Calculated properties

hexagonal LaMoS14Ta3W3 [No. 174], without spin polarization by r2SCAN+rVV10 => volume per atom 21.0 Å³ per atom